According to G0W0@ωB97X-D3(BJ)//ωB97X-D3(BJ), gaseous BF3(NH3) (name: amminetrifluoroboron) (remark: not checked against measurements) has an electron binding energy of occupied level 9, numbered downward from the highest with degenerate levels taken together of 30.9 eV, an electron binding energy of occupied level 10, numbered downward from the highest with degenerate levels taken together of 36.2 eV and an electron binding energy of occupied level 11, numbered downward from the highest with degenerate levels taken together of 37.4 eV.